DFT results

H-terminated 4H-SiC(0001) (one H per surface Si atom), etch step (*C)3Si• + PF5(g) → (*C)3SiF + PF4(g) (the dangling bond taking F from PF5), 0.98 nm² cell
functional: r²SCAN+rVV10
remark: on the hexagonally stacked one of this polytype's two terraces; charges from the smooth valence density
AIM atomic charge of the reacting Si at the TS geometry: 2.42 e
AIM atomic charge of the reacting P at the TS geometry: 3.59 e
AIM atomic charge of the reacting F at the TS geometry: -0.82 e

(101) surface of α-cristobalite SiO2 with a single-silanol density of 4.9 nm⁻², etch step (*O)3SiF + HF(g) → (*O)2SiF2 + *OH (HF breaking the Si-O back bond; biaxially strained by +2%), 1.70 nm² cell
functional: r²SCAN+rVV10
remark: charges from the smooth valence density
AIM atomic charge of the reacting Si at the TS geometry: 3.27 e
AIM atomic charge of the reacting O at the TS geometry: -1.55 e
AIM atomic charge of the reacting F at the TS geometry: -0.79 e
AIM atomic charge of the reacting H at the TS geometry: 0.70 e